{"formula": "ordered Zr0.2Ti0.8Te2", "sg": "P-3m1, no. 164", "xc": "r²SCAN+D3(BJ)", "average DOS within approximately ±0.4 eV of the Fermi level [states/eV per atom]": 0.452, "isotropic shear modulus μ (Hill approximation) [GPa]": 21.93, "Young's modulus E in the Hill approximation [GPa]": 53.50, "elastic stiffness coefficient c11 [GPa]": 82.33, "elastic stiffness coefficient c12 [GPa]": 19.25, "elastic stiffness coefficient c13 [GPa]": 14.48}